B2GP-PLYP-D3(BJ)//ωB97X-D3(BJ) gives the gas-phase ion-pair formation e⁻ + TaF5(NMe3) → TaF4(NMe3)⁺ + F⁻ + e⁻ (remark: not checked against measurements) a thermochemical reaction threshold ΔE(0 K) of 8.99 eV.

CCSD(T)//ωB97X-D3(BJ) predicts that the gas-phase dissociative ionization e⁻ + TeEtCl → TeEt + Cl⁺ + 2 e⁻ (remark: not checked against measurements) has a thermochemical reaction threshold ΔE(0 K) of 15.54 eV.

ωB97M-V//ωB97X-D3(BJ) gives the reaction CoH(CO)<sub>4</sub>(g) + e⁻ → Co(CO)<sub>4</sub>(g) + H⁻(g) (remark: not checked against measurements; the double hybrid and the other functionals disagree) a thermochemical reaction threshold ΔE(0 K) of 1.74 eV.

B2GP-PLYP-D3(BJ)//ωB97X-D3(BJ) gives the gas-phase dissociative electron attachment e⁻ + HtBu-amd → tBu-amd + H⁻ (parent molecule: N,N'-di-tert-butylacetamidine) (remark: not checked against measurements) a thermochemical reaction threshold ΔE(0 K) of 3.71 eV.

r2SCAN-D4//ωB97X-D3(BJ) gives formation of rearranged CHF2O⁺ from CF3OCHF2 by electron impact in the gas phase (other products: CF3 + 2e⁻) (parent molecule: difluoromethyl trifluoromethyl ether) a thermochemical reaction threshold ΔE(0 K) of 11.53 eV.

PBE0-D3(BJ)//ωB97X-D3(BJ) predicts that the gas-phase ion-pair dissociation e⁻ + RhF<sub>2</sub>Cl → RhF<sub>2</sub>⁺ + Cl⁻ + e⁻ (remark: not checked against measurements) has a thermochemical reaction threshold ΔE(0 K) of 9.26 eV.

CCSD(T)//ωB97X-D3(BJ) predicts that dissociative electron attachment to gas-phase SiCl<sub>2</sub>(OSiH<sub>3</sub>) producing SiCl<sub>2</sub>⁻ and SiH<sub>3</sub>O (remark: not checked against measurements) has a thermochemical reaction threshold ΔE(0 K) of 2.68 eV.

B2GP-PLYP-D3(BJ)//ωB97X-D3(BJ) predicts that the gas-phase dissociative ionization e⁻ + SiF4(NHMe2) → SiF3(NHMe2)⁺ + F + 2 e⁻ (remark: not checked against measurements) has a thermochemical reaction threshold ΔE(0 K) of 11.73 eV.